First-principles data

Ga4AlAs5 (space group I-4m2), neutral As vacancy (site 1 of 3), 50-atom cell by PBEsol (remark: doubtful) => total spin magnetic moment of the cell 0.327 Bohr magnetons, maximum local spin moment 0.031 Bohr magnetons